First-principles data

Calculations on a single Co adatom on the Cu(111) surface alloy with 25 at.% Mo in the outermost layer with transition-state theory on PBEsol (remark: not checked against measurements; a lower route may have been missed; functionals disagree on its spin; the added element's arrangement is assumed) yield an adatom hop rate per path along the easy diffusion direction at 25 °C of 91000 s⁻¹, an adatom hop rate per path along the easy diffusion direction at 100 °C of 2.9e+06 s⁻¹, an adatom hop rate per path along the easy diffusion direction at 250 °C of 1.5e+08 s⁻¹ and an adatom hop rate per path along the easy diffusion direction at 400 °C of 1.3e+09 s⁻¹.
Calculations on a v_S-v_Zn pair in zinc blende ZnS (charge 0, atom: Zn with 4 S at 2.27 to 2.38 Å, 3.7 Å from the defect) with HSE06 ΔSCF on r2SCAN geometries (remark: such values missed their lab check, which had only other elements) yield a Zn 2p core-level shift (CLS) referenced to the ideal bulk crystal of -0.40 eV.
With PBEsol on r2SCAN+rVV10 geometries, we obtain for a free-standing (111) film of 5 cation layers cut from polar orthorhombic (Pca21) HfO2 (polar axis c, with 1 × (O replaced by N on the positive face and O replaced by F on the negative face) per 45 Å² cell) (remark: not checked against measurements) an energy change from the bare film (per pair of charges put on the faces, taking up HF and NH3 and giving off H2O, negative if favorable) of -0.138 eV and a vacuum level step across the film (positive-polarization side minus negative-polarization side) of -0.29 eV.
Calculations on a Hf atom (bonded to 6 O at 1.92 to 2.35 Å; 3.4 Å from the defect's centre; 1.2 Å into the monoclinic HfO2 from the interface) at an O vacancy (charge 0; 3.4 Å into the monoclinic HfO2 from the interface) in a stack of monoclinic HfO2(001) on amorphous SiO2 with r2SCAN ΔSCF on HSE06 geometries (remark: atoms' shifts narrowly missed their lab check; one small model of the interface; the frozen core made Hf's shifts 21% too large in test molecules) yield a Hf 4f core-level shift (CLS) referenced to the mean binding energy within the m-HfO2 in the absence of the defect of -0.30 eV.
With r2SCAN, we obtain for an O atom (bonded to 1 In, 1 Ga and 2 Zn; 2.71 Å from the defect) at an O vacancy holding one H (charge +1; as H on metal; the missing O was bonded to 2 In and 2 Zn; nearest metals Zn at 2.0 Å, In at 2.1 Å, In at 2.1 Å, Ga at 3.7 Å and Ga at 3.7 Å) in amorphous oxide with a metal composition of In:Ga:Zn = 5:1:6 (remark: not checked against measurements; a learned potential made the glass; includes a lasting rearrangement of the glass; without the cell's charged background, about 0.2 eV higher per unit of positive charge; with the core hole its sign may differ) an O 1s BE shift (initial state only) vs. mean O BE of the defect-free film of 0.24 eV and an initial-state ΔBE(O 1s) vs. the same atom without the defect of -0.25 eV.
With r2SCAN+rVV10 on r2SCAN geometries, we obtain for an extra Zn atom in amorphous Y2O3 (mean over cells' lowest sites) (remark: not checked against measurements; a learned potential made the glass) a (0/2+) CTL above the VBM of 2.87 eV.
With ωB97M-V/SMD//B3LYP-D4 with no outer waters, we obtain for the aqueous conversion of [Ce(HSO4)(H2O)8]³⁺ (tricapped trigonal prismatic, singlet, ligand bound by 1 sulfuryl O, protonated at sulfuryl O) to [Ce(HSO4)(H2O)7]³⁺ (square antiprismatic, singlet, ligand bound by 1 sulfuryl O, protonated at sulfuryl O) (balanced by liquid water; ligand, in any protonation state: sulfate) (remark: not checked against measurements) a standard-state Gibbs free energy change (25 °C) of -9.2 kJ/mol.
Calculations on the reaction AlH3(N(CH3)3)* → AlH3* + N(CH3)3* on Ru(0001) precovered with 1.3 hfac per nm² (1.59 nm² cell, hfac: hexafluoroacetylacetonate) with optB88-vdW//rev-vdW-DF2 (remark: the same calculation in rev-vdW-DF2 missed its lab check on clean surfaces' barriers; the clean surface's value is doubtful; the clean surface's cell may differ in width) yield a ΔETS relative to the clean surface (gas-phase reference for both) of 0.03 eV.
Calculations on an O atom (bonded to 4 In at 2.12 to 2.34 Å) in amorphous In-Zn mixed oxide with a molar In-to-Zn ratio of 1:2 (defect-free, quenched sample 4) with HSE06 on r2SCAN geometries (remark: such values missed their lab check; a learned potential made the glass) yield a NQCC C_Q for ¹⁷O of 2.67 MHz.
Calculations on the band of the scissor of CH2 bonded to two C (one mode per cell) at the reacting site after the step O-H* + SiMe3(NC4H8) → O-SiMe2(NC4H8)* + CH4 on (101) surface of α-cristobalite SiO2 with 4.9 Q³ silanols/nm² (1.6 nm² cell) with PBEsol (remark: not checked against measurements; the product may have lower forms; rough, from few k-points) yield an IR intensity per cell summed over both in-plane directions of 1.0 km/mol.
With transition-state theory on RPBE//r2SCAN+rVV10, we obtain for the etch step (*NH)(*O)SiF2 + HF(g) → (*NH)SiF3 + *OH (HF breaking the Si-O back bond; once the site has reacted with 1 HF) on amorphous Si2N2O with surface concentrations [NH2] = 1.7 nm⁻², [OH] = 3.4 nm⁻² and [NH] = 3.4 nm⁻² (at the Si that starts bonded to F at 1.58, F at 1.60, O at 1.62 and N at 1.68 Å, whose 1.62 Å bond breaks, 1.18 nm² cell) (remark: r2SCAN+rVV10 missed its lab check on barriers; a higher saddle may lie on the way; its edge-sharing tetrahedra may be unusually reactive; one patch of a glass that a learned potential made; one site of one small amorphous model; the surface is metastable, as it has a lower form) a log10 of the elementary-step rate per free surface site in s⁻¹ from the gas at p = 1 Torr and T = 250 °C of -11.6, a log10 of the elementary-step rate per free surface site in s⁻¹ from the gas at p = 1 Torr and T = 600 °C of -6.2, a log10(k/s⁻¹) for barrier crossing from the adsorbed state at 25 °C of -22.3, a log10(k/s⁻¹) for barrier crossing from the adsorbed state at 250 °C of -7.5 and a log10(k/s⁻¹) for barrier crossing from the adsorbed state at 600 °C of 0.5.
Calculations on a Ga_Hf-La_Zr pair in ordered Hf0.5Zr0.5O2 (Pc) (polar orthorhombic phase, Hf and Zr in alternate (001) planes, charge -2) with r2SCAN yield a net Bader charge of one oxygen atom located 3.9 Å from the centre of the defect of -1.33 e, a net Bader charge of one oxygen atom located 4.1 Å from the centre of the defect of -1.34 e and a net Bader charge of one zirconium atom located 4.7 Å from the centre of the defect of 2.67 e.
Calculations on H diffusion along the coincidence interface of Mo(001) with TiN(001) (matched at 8:9 surface cells, rotated by 45°, TiN strained by -0.7% and -0.7%) with r2SCAN (remark: this method missed its lab check; an idealized interface) yield an activation energy for migration of interstitial H along [010] of 0.50 eV and an activation energy for migration of interstitial H along [-100] of 0.50 eV.
With optB88-vdW//rev-vdW-DF2, we obtain for the reaction Al(CH3)2* → Al(CH3)* + CH3* on Al/Rh-terminated RhAl(110) precovered with 9.9 Al per nm² (1.01 nm² cell) (remark: the same calculation in rev-vdW-DF2 missed its lab check on clean surfaces' barriers; the saddle is mainly another motion than the bond's breaking) an activation energy (Ea) relative to the adsorbed reactant state of 0.02 eV, an activation energy of the reverse reaction from the separately adsorbed products of 1.03 eV and a ΔETS relative to the clean surface (gas-phase reference for both) of 0.21 eV.
Calculations on an O atom (bonded to H and C; donating an H bond to O) of intact adsorbed HCOOH on bare β-Ga2O3(010) (coverage 0.73 per nm²) with r2SCAN ΔSCF on r2SCAN+rVV10 geometries (remark: not checked against measurements; the surface is metastable, as it has a lower form; at best metastable, as a reacted form is lower; a bond of the surface opens) yield an O 1s CLS vs. gaseous HCOOH (O site bonded to H and C) of -2.96 eV, a ΔEIS(O 1s) relative to O bonded to H and C in gaseous HCOOH of -1.18 eV and a final-state term of the O 1s core-level binding energy shift relative to the free HCOOH molecule, O bonded to H and C of -1.78 eV.
Calculations on Pt on Si's site in 3C-SiC (F-43m) (charge +1, 1 unpaired electron) with r2SCAN (remark: rough, as its electronic state depends on the k-points) yield a platinum–carbon distance for the 3 closest carbon neighbors of 2.03 Å and a 4th shortest Pt–C interatomic distance of 2.05 Å.